An ordered alloy with Ga on 1 of 16 Mo sites in Mo (Im-3m) (neutral Mo15Ga cell of symmetry Pm-3m, in tension along [100], other stresses relaxed) was studied in PBEsol, where its true tensile stress (at 13.8% tensile strain) equals 24.4 GPa and its true tensile stress (at 15% tensile strain) equals 23.7 GPa.